gaseous YEtCl2, name: dichloro(ethyl)yttrium / ωB97M-V//ωB97X-D3(BJ) / ΔE_relax (cation, neutral geometry → cation geometry): -0.92 eV / E_anion(relaxed) − E_anion(vertical attachment) for an anion that rearranges: -0.33 eV
gaseous ZnH(NH2), name: amidohydridozinc / ωB97M-V//ωB97X-D3(BJ) / ΔE_relax (cation, neutral geometry → cation geometry): -0.27 eV
gaseous AlMe(SiMe3), name: methyl(trimethylsilyl)aluminium / ωB97M-V//ωB97X-D3(BJ) / ΔE_relax (cation, neutral geometry → cation geometry): -0.84 eV / ΔE for anion relaxation from the neutral equilibrium structure: -0.42 eV
gaseous SbHF2, name: difluorohydridoantimony / ωB97M-V//ωB97X-D3(BJ) / positive-ion energy change on relaxing from the neutral's geometry (ion undergoes rearrangement): -1.69 eV